Simulation summary

crystal, symmetry, system, theory, G/A (ballistic) across (111) [×10¹⁵ S/m²]
NbNiAs2, Pnma, "r2SCAN structure, axes b < a < c", HSE06 hybrid DFT, 0.302